Computed values

pristine Mo(110), surface Mo atom (bonded to 10 Mo, and to I of the adsorbate; level with the adsorbate-free surface's top heavy atom; one of 6 alike) beside reacted SiH2I2 (split into Si (on Mo), 2 × H (on Mo) and 2 × I (on Mo)), coverage 0.89 per nm² / RPBE ΔSCF on r2SCAN+rVV10 geometries (remark: its lab check passed, but had no case like this; other products may be lower) / Mo 3d5/2 XPS peak position on a Fermi-referenced binding-energy scale calibrated with one measured line 227.63 eV / ΔE$_B$(Mo 3d5/2) relative to the substrate line -0.26 eV